Calculated properties

Formula & Symmetry & System & Theory & Remark & Result \\
\hline
YCa$_6$Se$_8$ & I4/mmm, No. 139 & - & r2SCAN+SOC & - & electronic density of states near the Fermi level (within about 0.4 eV) 0.367 states/eV per atom \\
NiIr$_3$ & P4/mmm, No. 123 & neutral $\mathrm{V_{Ni}}$, Ir-rich limit, 32-atom supercell & HSE06 & doubtful: it includes the strain energy of another functional's geometry & E$_{form}$ 2.2 eV \\
Cd$_4$Mg$_2$SeTe$_5$ & P3m1, No. 156 & - & r2SCAN & - & a-axis lattice constant 4.568 Å; c lattice constant 22.29 Å \\
Ni$_2$Se$_3$S & - & neutral $\mathrm{V_{S}}$ in a sheet, 36-atom supercell, elemental reference states & PBEsol & - & E$_{form}$ 1.0 eV \\
LaCoGe3 & I4mm & - & HSE03 & - & electronic density of states near the Fermi level (within about 0.2 eV) 0.296 states/eV per atom \\
Rh2ZnGe & Fm-3m & - & OFR2 & - & electronic density of states near the Fermi level (within about 0.2 eV) 0.489 states/eV per atom; average band velocity magnitude at E$_F$ 4.041 10⁵ m/s \\
CdIn2O4 & I41/amd & Tl substituting for Cd, 1 in 4 & HSE06 & doubtful & total magnetic moment per cell 0.500 μB; maximum site-projected spin moment 0.153 μB \\
PdLaMg (10-10) & P-62m, No. 189 & film thickness 6.6 Å & r2SCAN & - & calculated band gap 0.0 eV \\
ZnMg$_5$O$_6$ & P-4m2, No. 115 & $\mathrm{N_{O}}$ (site 1 of 3), 1 out of 12 & HSE06 & - & calculated widest DOS gap near the Fermi level E$_F$ 2.596 eV; calculated energy of the lowest unoccupied state relative to the highest occupied state 2.596 eV; total magnetic moment per cell 1 μB; maximum site-projected spin moment 0.540 μB \\
AlMnY$_3$S$_7$ & P6$_3$, No. 173 & - & r2SCAN & not the ground state & maximum site-projected spin moment 4.355 μB \\
MoTaHf$_2$Si$_2$ & Pmn2$_1$, No. 31 & neutral $\mathrm{V_{Si}}$ (next to 5 Hf, 1 Mo and 3 Ta), 24-atom supercell, elemental reference states & PBEsol & - & E$_{form}$ 4.3 eV \\
CsCl-type AlSc & - & - & HSE06 & - & calculated band gap 0.0 eV \\
CdAt$_2$ & R-3m, No. 166 & freestanding sheet, 4L & TASK & doubtful & CBM effective mass 0.46 m_e \\
TaW & R3 & - & vdW-DF-cx & - & electronic density of states near the Fermi level (within about 0.4 eV) 0.912 states/eV per atom \\
Au$_4$Y$_2$Mg$_3$ (10-10) & P-3m1, No. 164 & film thickness 16.4 Å & MS0 & doubtful: the cells may differ in a second way, such as a distortion that only some of them made, so their differences needn't come from the stated change & vacuum work function 3.4 eV \\
Al$_4$YMg & P-3m1, No. 164 & $\mathrm{Sn_{Mg}}$, 1 out of 6 & PBEsol & - & substitution energy E$_{sub}$ 0.2 eV \\